[r2SCAN with independent particles and HSE06's gap] CaHfPt2Sb2 (P-4m2), gap: HSE06, wavelength: 589, thickness: 500: high-frequency dielectric constant ε_∞ in the independent-particle approximation = 15.44